DFT results

Ta3WNi4B4 [Pmm2] by DFT (r2SCAN) => heat of formation -0.55 eV atom⁻¹